ordered Fe₃Ge₀.₅Si₀.₅ (Fm3̄m)
functional: phonons alone in PBEsol, with the spins held in order, at 300 K
ρph(300 K): 27.49 uOhm cm
electron MFP for e-ph scattering ℓe-ph(300 K): 13.7 nm

YOs2Si2 (I4/mmm)
functional: r2SCAN+rVV10
density: 10.54 g/cm^3
energy relative to competing phases: -91 meV atom⁻¹
atomisation energy per atom: 7.01 eV per atom
total density of states (TDOS) at EF: 0.51 per eV per atom